DFT results

PbCdLi₂ in Fm-3m, #225 by GGA-PBE -> elastic stiffness constant C44 28.62 GPa, Poisson's ratio (Voigt–Reuss–Hill average) 0.287
LaSc2S4Br in P4/mmm by GGA-PBEsol -> theoretical VBM–CBM gap 0.68 eV
NbLaSr₂O₆ in Pmm2, #25, +3% (001) biaxial strain by PET-OMat-S (machine-learned potential) -> strain energy per atom 8.981 meV atom⁻¹, average in-plane stress (tensile positive) 2.448 GPa
SnSiO₄ in C2, #5, +3% (100) biaxial strain by GGA-PBE -> electron band mass 0.62 m_0
BiTiBaNaO₆ in F-43m, #216 by MACE-MPA-0 (machine-learned potential) -> VRH shear modulus G 74.20 GPa, VRH Young's modulus 186.2 GPa, elastic stiffness constant C11 247.8 GPa, elastic stiffness constant C12 66.15 GPa, elastic stiffness constant C44 64.81 GPa, Poisson's ratio (Voigt–Reuss–Hill average) 0.255
orthorhombic lithium indium selenide, -3% (010) biaxial strain by CHGNet 0.3.0 (machine-learned potential) -> volume per atom 26.9 Å³/atom
CuAuTe2 in R-3m by GGA-PBEsol -> volume per atom 21.4 Å³/atom
AuCo₃La₂Si₄ in P-4m2, #115 by SevenNet-0 (machine-learned potential) -> frequency of the lowest Γ-point optical mode (negative values denote imaginary frequencies) 58.54 1/cm
PbSrPBr, ultrathin sheet, using the SrPbPI cell parameters by PET-OMat-S (machine-learned potential) (remark: without LO-TO splitting) -> highest phonon wavenumber at q = 0 (without LO–TO splitting) 256 1/cm
Ge₂C₃ in R3m, #160, -2.25% (0001) biaxial strain by r²SCAN+rVV10 -> volume per atom 10.6 Å³/atom
fluorite-type cobalt disilicide, uniaxial [111] strain of +1% by GGA-PBEsol (remark: without LO-TO splitting) -> highest phonon wavenumber at q = 0 (without LO–TO splitting) 344 1/cm
SnSi₃CGe₃ in Cm, #8, +1.5% (001) biaxial strain by GGA-PBE -> theoretical VBM–CBM gap 0.00 eV
Zn₂Hg₃Mg₃Se₈ in Cmm2, #35 by r²SCAN -> VRH shear modulus G 18.10 GPa, VRH Young's modulus 48.76 GPa, Poisson's ratio (Voigt–Reuss–Hill average) 0.347, longitudinal sound speed in the polycrystalline material 3.705 km/s, vt (polycrystal) 1.793 km/s
GaInS₂ in R3m, #160, using the InGaSe₂ cell parameters by PBE+D3(BJ) -> bulk elastic modulus 12 GPa
GaTl₂InSe₄ in P2/m, #10, +1.5% biaxial (001) strain at constant perpendicular cell length by PET-OMAD-S (machine-learned potential) -> strain energy per atom 3.721 meV atom⁻¹, average in-plane stress (tensile positive) 1.535 GPa
stannite Cu2CdSnSe4 in I-42m, -2.4% biaxial strain in the (001) plane by HSE -> theoretical VBM–CBM gap 0.59 eV [experimental value: unstrained Cu2CdSnSe4 (stannite, I-42m): band gap 0.9 eV (298 K)]
AlGa₃N₄ in P3m1, #156, -2.4% (10-10) biaxial strain by GGA-PBEsol -> theoretical VBM–CBM gap 2.44 eV [experimental value: Al0.25Ga0.75N (alloy): optical gap 4.2 eV (film, nanostructure, 10 K, approximate absorption edge, waveguide layer in GaN quantum dot heterostructure, photoluminescence excitation)]
Ru₂NbTi in P4/mmm, #123, -1% (001) biaxial strain by revTPSS -> DOS within ~0.2 eV of EF 0.832 states/eV per atom, average Fermi velocity 3.665 10⁵ m/s
Sb₂GaP₂As in P3m1, #156 by GGA-PBE (remark: doubtful: it relaxed to a cell whose proportions differ from the given one's by over 8%) -> DOS within ~0.2 eV of EF 0.206 states/eV per atom
VTa₃C₂N₂ in P3m1, #156 by r²SCAN -> DOS within ~0.2 eV of EF 0.562 states/eV per atom
In₃PAsBi in Pm, #6, -0.8% (001) biaxial strain by GGA-PBE -> strain energy per atom 1.128 meV atom⁻¹, average in-plane stress (tensile positive) -0.713 GPa
TiAlN in I-4m2 by GGA-PBE -> formation energy from the elements -0.76 eV per atom
InTlBi2 in P3m1 by GGA-PBE -> formation energy from the elements 0.11 eV per atom
half-Heusler NiTiSi, using the VNiSi cell parameters by r²SCAN -> highest spin magnetic moment among all atomic sites 0.000 Bohr magnetons